formula	space group	case	functional	remark	result
MgHfBi	-	film with its surfaces parallel to the (100) planes, t_film ≈ 11 Å, surface ∥ parent {110}_tet, Al replacing the outermost Mg	DFT (r2SCAN)	-	N(E) within ~0.2 eV of EF 0.429 states/eV per atom
tetragonal ordered Mg₀.₈Zn₀.₂In	P4/mmm	(110) face, t_film = 8.9 Å	DFT-PBEsol	-	N(E) within ~0.2 eV of EF 0.433 states/eV per atom
tetragonal TaAl	I4₁/amd	(110) face, t_film = 11.1 Å	hybrid DFT (HSE06)	-	N(E) within ~0.2 eV of EF 0.468 states/eV per atom
tetragonal LaTi₂Ga₄	I4/mmm	(101) face, t_film = 12.7 Å	DFT (r2SCAN)	-	N(E) within ~0.2 eV of EF 0.851 states/eV per atom
MgSc4PtCu2	R-3m	(10-10) surface, 5.4 Å film	hybrid DFT (HSE06)	-	N(E) within ~0.2 eV of EF 0.636 states/eV per atom
tetragonal Cs₂AgF₄	-	(100) face, t_film = 11.1 Å	hybrid DFT (HSE06)	doubtful: the run may have ended in a false, metastable or unconverged electronic or spin state	N(E) within ~0.2 eV of EF 0.254 states/eV per atom
YTe2	-	(100) film, about 11 Å thick, with S for the outermost Te	DFT (r2SCAN)	doubtful	N(E) within ~0.2 eV of EF 0.304 states/eV per atom
tetragonal V₃Al	P4/mmm	(110) face, t_film = 4.3 Å	DFT-PBEsol	-	N(E) within ~0.2 eV of EF 1.519 states/eV per atom
monoclinic YZr₅N₆	C2/m	(010) face, t_film = 4.9 Å	DFT-PBEsol	-	N(E) within ~0.2 eV of EF 0.588 states/eV per atom
trigonal Ga₃BN₂P₂	P3m1	-	DFT-PBEsol	-	N(E) within ~0.2 eV of EF 0.056 states/eV per atom; arithmetic mean of the Voigt and Reuss shear moduli 74.85 GPa; modulus of elasticity (Hill average) 189.6 GPa; elastic constant C11 234.3 GPa; elastic constant C12 84.75 GPa; elastic constant C13 65.00 GPa
hexagonal Y₃RuAl₃Sn₂	P6̄2m	-	DFT-PBEsol	-	N(E) within ~0.2 eV of EF 0.399 states/eV per atom; arithmetic mean of the Voigt and Reuss shear moduli 57.06 GPa; modulus of elasticity (Hill average) 140.3 GPa; elastic constant C11 137.6 GPa; elastic constant C12 47.83 GPa; elastic constant C13 62.07 GPa
IrCo4Ni3	P3m1	(11-20) surface, 5.1 Å film	hybrid DFT (HSE06)	doubtful: the cells may be in different spin or electronic states, so their differences needn't come from the stated change	N(E) within ~0.2 eV of EF 0.163 states/eV per atom; spin polarisation near the Fermi level 53.51 %; largest atomic spin magnetic moment 2.231 Bohr magnetons
tetragonal MgLaPt	P4/nmm	(100) face, t_film = 6.3 Å	DFT (r2SCAN)	-	N(E) within ~0.2 eV of EF 0.955 states/eV per atom
La₂Pd₆P	-	film with its surfaces parallel to the (0001) planes, thickness t ≈ 11 Å (ordered-cell indices)	DFT-PBEsol	-	N(E) within ~0.2 eV of EF 0.417 states/eV per atom
Cr4Ru	-	(100) film, about 10 Å thick ({210} on the underlying cubic axes), with Ta for the outermost Cr	BEEF-vdW	doubtful	N(E) within ~0.2 eV of EF 1.075 states/eV per atom; spin polarisation near the Fermi level -11.29 %; largest atomic spin magnetic moment 0.887 Bohr magnetons
orthorhombic Ta₃Mo	Immm	-	DFT-PBEsol	-	N(E) within ~0.2 eV of EF 0.926 states/eV per atom; mean Fermi speed 4.933 10⁵ m/s
tetragonal HfTi₂Ga₂	P4/mbm	(100) face, t_film = 7.2 Å	DFT-PBEsol	-	N(E) within ~0.2 eV of EF 1.248 states/eV per atom
tetragonal Au₆CuIn₂	P4₂/mnm	(100) face, t_film = 8.8 Å	hybrid DFT (HSE06)	-	N(E) within ~0.2 eV of EF 0.295 states/eV per atom
IrGa₂O₆	-	film with its surfaces parallel to the (010) planes, thickness t ≈ 10 Å (ordered-cell indices)	DFT (LDA)	-	N(E) within ~0.2 eV of EF 0.542 states/eV per atom
tetragonal RhIn₂	I4/mcm	(101) face, t_film = 10.7 Å	DFT (r2SCAN)	doubtful	N(E) within ~0.2 eV of EF 0.392 states/eV per atom
hexagonal Au₃Ag	P6₃/mmc	(0001) face, t_film = 9.6 Å	DFT-PBEsol	doubtful	N(E) within ~0.2 eV of EF 0.343 states/eV per atom
HfCuGeSi	P4/nmm	-	TASK	-	N(E) within ~0.2 eV of EF 0.336 states/eV per atom
monoclinic MgPt₂Si₂	C2/m	(010) face, t_film = 13.7 Å	EV93	-	N(E) within ~0.2 eV of EF 0.323 states/eV per atom
orthorhombic ruthenium diboride	-	(110) face, t_film = 7.3 Å	DFT (LDA)	-	N(E) within ~0.2 eV of EF 0.353 states/eV per atom
orthorhombic ZrNiSi₂	Cmcm	(100) face, t_film = 9.2 Å	SG4	-	N(E) within ~0.2 eV of EF 0.471 states/eV per atom
orthorhombic Cu₂Al	Cmcm	-	WC	-	N(E) within ~0.2 eV of EF 0.273 states/eV per atom
CaHgSn	P63mc	-	DFT (LDA)	-	N(E) within ~0.2 eV of EF 0.160 states/eV per atom
orthorhombic Au₂Ag₃Cu₂	Cmmm	-	HSE03	-	N(E) within ~0.2 eV of EF 0.231 states/eV per atom
tetragonal Ti₆CBi₂	I4/mmm	(101) face, t_film = 9.7 Å	WC	-	N(E) within ~0.2 eV of EF 1.226 states/eV per atom
cubic WMn₂Al	Fm3̄m	(110) face, t_film = 4.1 Å	DFT-PBEsol	-	N(E) within ~0.2 eV of EF 0.962 states/eV per atom; spin polarisation near the Fermi level -9.25 %; largest atomic spin magnetic moment 1.725 Bohr magnetons
trigonal TiRu₃Al₂	P3̄m1	(112̄0) face, t_film = 8.5 Å	DFT (r2SCAN)	-	N(E) within ~0.2 eV of EF 0.641 states/eV per atom
trigonal TiNb₂Ru₃	P3̄m1	(112̄0) face, t_film = 8.8 Å	DFT (r2SCAN)	doubtful	N(E) within ~0.2 eV of EF 0.586 states/eV per atom